r²SCAN gives an O vacancy with added 2 H near the interface of SiO2 on Si(001) (model 2) (a-SiO2 side of interface 1, d = 0.2 Å) (remark: one site in one model; this method missed its lab check) a Si-H bond length, charge state 0 of 1.460 angstrom, a harmonic Si-H stretch frequency at charge 0 of 2329 cm⁻¹, an anharmonic Si-H stretch LVM frequency, charge state 0 of 2261 cm⁻¹, a harmonic Si–D stretching frequency, charge state 0 of 1676 cm⁻¹ and an anharmonic fundamental Si–²H stretch wavenumber, charge state 0 of 1641 cm⁻¹.